Simulation summary

GGA-PBE run on CsCl-type AuZn finished: density of states within about 0.2 eV of the Fermi level = 0.237 states/eV per atom, mean Fermi velocity = 14.59 10⁵ m/s
rev-vdW-DF2 run on PbSiSe3 in #160, (0001) in-plane biaxial strain of -1.6% finished: density of states within about 0.2 eV of the Fermi level = 0.202 states/eV per atom, energy relative to the unstrained cell = 4.472 meV/atom, mean in-plane stress, positive in tension = -1.830 GPa
r²SCAN run on GeSc2Se2Te2, sheet, +1% biaxial strain in its plane finished: density of states within about 0.2 eV of the Fermi level = 0.238 states/eV per atom
GGA-PBE run on RuSi2 in Fm-3m, on the lattice of NiSi2 finished: density of states within about 0.2 eV of the Fermi level = 0.611 states/eV per atom, mean Fermi velocity = 6.460 10⁵ m/s
GGA-PBEsol run on Al2B2N3As in #25 finished: density of states within about 0.2 eV of the Fermi level = 0.165 states/eV per atom
GGA-PBEsol run on ZrNbCN in P4/mmm, +3.6% biaxial strain in the (001) plane, other dimensions held finished: density of states within about 0.2 eV of the Fermi level = 0.384 states/eV per atom, mean Fermi velocity = 7.536 10⁵ m/s, energy relative to the unstrained cell = 63.91 meV/atom, mean in-plane stress, positive in tension = 22.67 GPa
optB88-vdW run on Hf2Zr2CN3 in #166 finished: density of states within about 0.2 eV of the Fermi level = 0.294 states/eV per atom
rev-vdW-DF2 run on VReS2Te2 in P-6m2 finished: density of states within about 0.2 eV of the Fermi level = 0.663 states/eV per atom, spin polarisation near the Fermi level = -18.36 %, largest spin moment on one atom = 0.756 μB
GGA-PBE run on Hf4AlGeC2 in P-6m2, on the lattice of Ti4AlGeC2 finished: density of states within about 0.2 eV of the Fermi level = 0.332 states/eV per atom
PBEsol+SOC run on α-Ti in P63/mmc finished: density of states within about 0.2 eV of the Fermi level = 1.071 states/eV per atom, mean Fermi velocity = 2.728 10⁵ m/s
GGA-PBEsol run on Fe5Pt3Ni2 in #123 finished: density of states within about 0.2 eV of the Fermi level = 0.742 states/eV per atom, spin polarisation near the Fermi level = -47.66 %, largest spin moment on one atom = 2.782 μB
r²SCAN run on Zr2SiGe in #12 finished: density of states within about 0.2 eV of the Fermi level = 0.382 states/eV per atom, mean Fermi velocity = 4.118 10⁵ m/s
GGA-PBEsol run on MgAg2 in Cmcm, at 12 GPa finished: density of states within about 0.2 eV of the Fermi level = 0.295 states/eV per atom
LDA run on Ti2V2WMo in #12 finished: density of states within about 0.2 eV of the Fermi level = 1.232 states/eV per atom
LAK run on GePb3C3Sn in #6, (100) in-plane biaxial strain of +2% finished: density of states within about 0.2 eV of the Fermi level = 0.155 states/eV per atom
GGA-PBE run on CuRuSeTe in #160 finished: density of states within about 0.2 eV of the Fermi level = 0.500 states/eV per atom, mean Fermi velocity = 4.061 10⁵ m/s
GGA-PBE run on CrTiC2 in #166 (remark: doubtful) finished: density of states within about 0.2 eV of the Fermi level = 0.504 states/eV per atom, mean Fermi velocity = 2.764 10⁵ m/s
GGA-PBE run on TiTaC2 in #123, constrained to the VTaC2 lattice finished: density of states within about 0.2 eV of the Fermi level = 0.286 states/eV per atom, mean Fermi velocity = 6.965 10⁵ m/s
LDA run on CuSnO3 in R-3, on the lattice of MnSnO3 finished: density of states within about 0.2 eV of the Fermi level = 0.867 states/eV per atom, largest spin moment on one atom = 0.580 μB
r²SCAN run on Zn2TeS in P4/mmm finished: density of states within about 0.2 eV of the Fermi level = 0.218 states/eV per atom, mean Fermi velocity = 5.845 10⁵ m/s
LDA run on HfVPtSe6 in #156, (11-20) in-plane biaxial strain of +2% finished: density of states within about 0.2 eV of the Fermi level = 0.347 states/eV per atom, spin polarisation near the Fermi level = 63.40 %, largest spin moment on one atom = 1.271 μB
AM05 run on SnMoS4 in #156, pressure: 4 GPa finished: density of states within about 0.2 eV of the Fermi level = 0.200 states/eV per atom
WC run on K2Ta2P3Cl3 in #38 finished: density of states within about 0.2 eV of the Fermi level = 0.364 states/eV per atom
r²SCAN run on CoPt2NiGe4 in #6 finished: density of states within about 0.2 eV of the Fermi level = 0.354 states/eV per atom